Simulation summary

At the HSE06 on r2SCAN+rVV10 geometries level, non-polar orthorhombic (Pbcn) HfO2 with Sr on 3.12% of the cation sites, compensating vacancies on 1.56% of the O sites and uncompensated vacancies on 3.12% of the O sites (unstressed, disorder represented by a single Hf31SrO61 quasirandom cell) (remark: not checked against measurements; an electronic state is unsure) shows a ΔE_HOMO relative to the polar Pca2_1 phase, aligned at the anions of 0.44 eV and an anion-aligned conduction band edge, with the polar Pca21 phase's conduction band edge as zero of -0.37 eV.
According to HSE06 on r2SCAN+rVV10 geometries, tetragonal (P42/nmc) HfO2 with Ba on 6.25% of the cation sites and Ta on 12.5% of the cation sites (stress-free, one quasi-random Hf26Ta4Ba2O64 cell) (remark: not checked against measurements; the tetragonal cell is distorted, and is tetragonal only on average) has a ΔE_HOMO relative to the polar Pca2_1 phase, aligned at the anions of -0.48 eV and an anion-aligned conduction band edge, with the polar Pca21 phase's conduction band edge as zero of -0.07 eV.
According to HSE06 on r2SCAN+rVV10 geometries, the tetragonal (P42/nmc) phase of Hf0.5Zr0.5O2 doped with Eu on 6.25% of cation sites, with 1.56% of the O sites vacant for charge compensation (unstressed, disorder represented by a single Hf15Zr15Eu2O63 quasirandom cell) (remark: not checked against measurements; 4f levels left out) has a ΔE_HOMO relative to the polar Pca2_1 phase, aligned at the anions of -0.08 eV and an anion-aligned conduction band edge, with the polar Pca21 phase's conduction band edge as zero of 0.84 eV.
According to HSE06 on r2SCAN+rVV10 geometries, P42/nmc tetragonal Hf0.5Zr0.5O2 containing 3.12% germanium and 3.12% titanium on the metal sites (unstressed, disorder represented by a single Hf15Zr15GeTiO64 quasirandom cell) (remark: not checked against measurements) has a ΔE_HOMO relative to the polar Pca2_1 phase, aligned at the anions of -0.11 eV and an anion-aligned conduction band edge, with the polar Pca21 phase's conduction band edge as zero of 0.32 eV.
According to HSE06 on r2SCAN+rVV10 geometries, antipolar orthorhombic (Pbca) Hf0.5Zr0.5O2 with Y on 3.12% of the cation sites and P on 3.12% of the cation sites (stress-free, one quasi-random Hf15Zr15YPO64 cell) (remark: not checked against measurements) has a ΔE_HOMO relative to the polar Pca2_1 phase, aligned at the anions of 0.01 eV and an anion-aligned conduction band edge, with the polar Pca21 phase's conduction band edge as zero of -0.07 eV.
According to HSE06 on r2SCAN+rVV10 geometries, (Si, Ce):ZrO2, antipolar orthorhombic Pbca, Si/(all cations) = 6.25%, Ce/(all cations) = 6.25% (unstressed, disorder represented by a single Zr28Si2Ce2O64 quasirandom cell) (remark: not checked against measurements) has a ΔE_HOMO relative to the polar Pca2_1 phase, aligned at the anions of 0.16 eV and an anion-aligned conduction band edge, with the polar Pca21 phase's conduction band edge as zero of 0.04 eV.
According to HSE06 on r2SCAN+rVV10 geometries, monoclinic (P21/c) ZrO2 with Ge on 3.12% of the cation sites and Ce on 3.12% of the cation sites (stress-free, one quasi-random Zr30GeCeO64 cell) (remark: not checked against measurements) has a ΔE_HOMO relative to the polar Pca2_1 phase, aligned at the anions of 0.01 eV and an anion-aligned conduction band edge, with the polar Pca21 phase's conduction band edge as zero of 0.14 eV.
According to HSE06 on r2SCAN+rVV10 geometries, the tetragonal (P42/nmc) phase of ZrO2 doped with Na on 6.25% of cation sites, with 4.69% of the O sites vacant for charge compensation (unstressed, disorder represented by a single Zr30Na2O61 quasirandom cell) (remark: not checked against measurements) has a ΔE_HOMO relative to the polar Pca2_1 phase, aligned at the anions of -0.09 eV and an anion-aligned conduction band edge, with the polar Pca21 phase's conduction band edge as zero of 0.26 eV.